## beta-trisilicon tetranitride (space group No. 176), H interstitial, in the q = +1 charge state
GGA-PBEsol results
on-site force constant of H (softest direction): 6.4 eV/Å²
on-site force constant of H (intermediate direction): 6.4 eV/Å²
on-site force constant of H (stiffest direction): 15.1 eV/Å²

## amorphous InGaZnO4 with a low mass density of 5.53 g cm⁻³, O atom (bonded to 1 In, 1 Ga and 2 Zn at 1.86 to 2.31 Å), sample 2, generated by quenching, no defect introduced
r²SCAN results
remark: such values missed their lab check; a learned potential made the glass
quadrupole coupling C_Q of ¹⁷O: 3.64 MHz
field-gradient asymmetry η: 0.72

## amorphous HfF4 model, reaction Hf* + 4 F* + 2 Zn(C2H5)2(g) → Hf vacancy + HfF2(C2H5)2(g) + 2 ZnF(C2H5)(g) at a top Hf atom (originally bonded to 6 F), 1.39 nm^2 surface supercell
ωB97M-V//r2SCAN+rVV10 results
remark: r2SCAN+rVV10 missed its lab check on which materials etch; one site of one small amorphous model
overall reaction energy per atom removed: 5.27 eV

## BaPdSb2 (space group Cmcm), r2SCAN structure, axes a < c < b
GGA-PBEsol results
remark: without dispersion, so weakly bound layers or chains may lie too far apart
ballistic conductance per area (across the (001) plane): 0.323 ×10¹⁵ S/m²
ballistic conductance per area (across the (100) plane): 0.261 ×10¹⁵ S/m²
ballistic conductance per area (across the (010) plane): 0.149 ×10¹⁵ S/m²
ballistic conductance per area (across the (110) plane): 0.256 ×10¹⁵ S/m²
ballistic conductance per area (across the (101) plane): 0.311 ×10¹⁵ S/m²
ballistic conductance per area (across the (011) plane): 0.317 ×10¹⁵ S/m²

## reaction Pt(MeCp)(CH3)3* + H* → Pt(MeCp)(CH3)2* + CH4* on Si-terminated PtSi(011) (axes b < a < c)
rev-vdW-DF2 results
remark: this method puts whole depositions too far uphill
reaction energy (each species adsorbed separately): -1.80 eV

## gas-phase dissociation EtOH → C2H5 + OH, parent molecule: ethanol
B2GP-PLYP-D3(BJ)//ωB97X-D3(BJ) results
remark: not checked against measurements
bond dissociation energy at 0 K: 3.87 eV

## the aqueous cleavage of the Si-Si bond of Si(SiH3)F2-SiH3 (a cluster model of silicon) by NH3, 3 further explicit waters, etchant at 1 mol/L, associative path
ωB97M-V/SMD//B3LYP-D4 results
remark: this method missed its lab check
Gibbs energy of the reactant complex relative to the separated reactants (25 °C): 23.4 kJ/mol
Gibbs energy of the first transition state relative to the separated reactants (Si-N forms and Si-O forms, 25 °C): 60.6 kJ/mol
Gibbs energy of the first intermediate relative to the separated reactants (adduct, 25 °C): 36.0 kJ/mol
Gibbs energy of the second transition state relative to the separated reactants (Si-Si breaks, 25 °C): 90.9 kJ/mol
Gibbs energy of the second intermediate relative to the separated reactants (with the bond broken and a new group on the center, 25 °C): 82.6 kJ/mol
Gibbs energy of the product complex relative to the separated reactants (25 °C): -106.9 kJ/mol

## moly disilicide (space group No. 139), random distribution of Mo on the Si sublattice, c = 5.8/100 per lattice site, or 9% relative to Si sites only
r2SCAN on PBEsol geometries results
remark: run without spin, though such a defect may be magnetic
rough share of the projected density of states at the Fermi level (on Mo): 88 %
rough share of the projected density of states at the Fermi level (on Si): 12 %

## ordered Ge0.25Si0.75 (space group No. 115), Au atom occupying a Si lattice site, ordered alloy, Wyckoff 2g, site coordination 2 Si + 2 Ge, d_avg = 2.38 Å
HSE results
distance from the Au atom to its nearest neighbour, Si (charge +1): 2.43 Å
displacement of the Au atom from the lattice site (charge +1): 0.07 Å
distance from the Au atom to its nearest neighbour, Si (charge 0): 2.37 Å
displacement of the Au atom from the lattice site (charge 0): 0.19 Å
distance from the Au atom to its nearest neighbour, Si (charge -1): 2.37 Å
displacement of the Au atom from the lattice site (charge -1): 0.16 Å

## process BOBr(g) + e⁻ → BO(g) + Br⁺(g) + 2e⁻
r2SCAN-D4//ωB97X-D3(BJ) results
remark: not checked against measurements
thermochemical threshold energy at 0 K: 16.15 eV

## Si(100)-(2×1) surface with every surface dimer terminated by one Cl per atom, etch step (*Ge)2SiCl2 + Cl2(g) → (*Ge)SiCl3 + *GeCl (Cl2 breaking the Si-Ge back bond; once the site has reacted with 1 Cl2; Ge in place of two of the site's Si neighbours), 1.18 nm^2 surface supercell
transition-state theory on ωB97M-V//r2SCAN+rVV10 with a CCSD(T) cluster correction results
remark: r2SCAN+rVV10 missed its lab check on barriers; a lower path may exist; includes the strain of a crowded layer
log10 of the rate of crossing the barrier in s⁻¹ (from the gas at 1 Torr, per free site, 25 °C): -5.9
log10 of the rate of crossing the barrier in s⁻¹ (from the gas at 1 Torr, per free site, 250 °C): -2.4
log10 of the rate of crossing the barrier in s⁻¹ (from the gas at 1 Torr, per free site, 600 °C): -0.3
log10 of the rate constant of crossing the barrier in s⁻¹ (from the adsorbed state, 25 °C): 0.8
log10 of the rate constant of crossing the barrier in s⁻¹ (from the adsorbed state, 250 °C): 5.3

## germanium (space group No. 227), 30° Shockley partial dislocation with an N interstitial, Burgers vector 1/6⟨112⟩, line along ⟨110⟩, glide plane (111), core structure: glide set, with its core atoms paired along the line, one defect per 16.1 Å of line
dielectric-dependent r2SCAN hybrid on r2SCAN geometries results
remark: the same calculation in r2SCAN missed its lab check in Si; an electronic state is unsure
binding energy to the dislocation (positive if they attract, charge -1): 1.61 eV